| formula | symmetry | system | theory | remark | result | expt. |
|---|---|---|---|---|---|---|
| InGaAl2P4 | Cm | - | LDA | - | theoretical widest DOS gap near the Fermi level EF 1.362 eV; theoretical energy separation between the highest filled and lowest empty states 1.362 eV | - |
| SiO2 | P1 | - | HSE06@PBE | - | theoretical widest DOS gap near the Fermi level EF 7.551 eV; theoretical energy separation between the highest filled and lowest empty states 7.551 eV | SiO2 (phase not stated): band gap = 9.0 eV (300 K) |
| polar orthorhombic ZrO2 | - | neutral missing O atom (VO) (4-fold site), 24-atom host supercell | HSE06@PBE | - | theoretical widest DOS gap near the Fermi level EF 3.293 eV; theoretical energy separation between the highest filled and lowest empty states 1.964 eV | undoped ZrO2 (phase not stated): band gap = 5.8 eV |
| CsKHCl | P4mm | neutral H vacancy, 32-atom cell | HSE06@PBE | - | theoretical widest DOS gap near the Fermi level EF 2.509 eV; theoretical energy separation between the highest filled and lowest empty states 0.881 eV; net μ_spin per cell 1 Bohr magnetons; largest single-site spin moment (m_max) 0.012 Bohr magnetons | - |
| 2H-MoS2 | P6_3/mmc | neutral missing S atom (VS), biaxially strained by +1.5% in the (0001) plane, cell of 24 atoms | GFN1-xTB (tight binding) | - | theoretical widest DOS gap near the Fermi level EF 0.631 eV; theoretical energy separation between the highest filled and lowest empty states 0.631 eV | - |
| ordered WS0.75Se1.25 | Pm | - | SCAN | - | theoretical widest DOS gap near the Fermi level EF 0.963 eV; theoretical energy separation between the highest filled and lowest empty states 0.963 eV | - |
| ferroelectric LiNbO3 | R3c | Mn substituting for Li, 1 in 8 | GGA-PBE | doubtful: the moment doesn't fit the electron count, so bands are partly filled on this k-mesh | theoretical widest DOS gap near the Fermi level EF 1.040 eV; theoretical energy separation between the highest filled and lowest empty states 0.000 eV | undoped LiNbO3 (R3c): band gap = 4.0 eV (approximate) |
| PbSi3O8 | C2 | - | GGA-PBEsol | - | theoretical widest DOS gap near the Fermi level EF 3.281 eV; theoretical energy separation between the highest filled and lowest empty states 2.045 eV | - |